Computed values

Formula & Symmetry & System & Method & Remark & Common logarithm of the equilibrium Br-to-host atom ratio in solid solution at 100 °C & Common logarithm of the equilibrium Br-to-host atom ratio in solid solution at 400 °C & Common logarithm of the equilibrium Br-to-host atom ratio in solid solution at 800 °C \\
\hline
cubic cobalt metal (Co) & Fm$\bar{3}$m & Br bound to a monovacancy, ferromagnetic, equilibrium vacancy concentration, p(Br$_{2}$) = 1 bar, assuming no compound formation & r2SCAN on rescaled RPBE geometries & not checked against measurements; this functional tends to overestimate metals' moments & -52.1 & -30.6 & -20.5 \\
cubic scandium trialuminide (Al$_{3}$Sc) & Pm$\bar{3}$m & Br$_{\mathrm{i}}$ center, Br_Al plus the kicked-out Al atom, p_HBr = p_H$_{2}$ = 1 bar, competing compounds not considered & r2SCAN+rVV10 on rescaled r2SCAN geometries & not checked against measurements & -67.1 & -39.1 & -26.0 \\
Ru2Al3 & I4/mmm & interstitial Br, under 1 bar of Br2, if no compound forms & DFT-r2SCAN & not checked against measurements; the small cell strains the interstitial, raising its energy & -90.8 & -52.8 & -35.2 \\
orthorhombic titanium disilicide (TiSi$_{2}$) & Cmcm & Br$_{\mathrm{i}}$ center, Br_Si plus the kicked-out Si atom, p_HBr = p_H$_{2}$ = 1 bar, competing compounds not considered & RPBE on rescaled r2SCAN geometries & not checked against measurements; the lowest interstitial has a host atom off its site, which may take a high barrier to reach & -109.8 & -63.1 & -41.4 \\